Iodine incorporated on the tellurium sublattice in 1T-platinum ditelluride (1 of 18 replaced) was studied in r2SCAN+D3(BJ) (remark: doubtful: the average over energy may be far from the value at the Fermi level itself, and can even change the other way), where its near-Fermi-level density of states (DOS, window half-width ≈ 0.4 eV) equals 0.367 states/eV per atom.

Within r2SCAN+SOC, Th5Bi3 [P63/mcm] is found to have a near-Fermi-level density of states (DOS, window half-width ≈ 0.4 eV) of 1.052 states/eV per atom.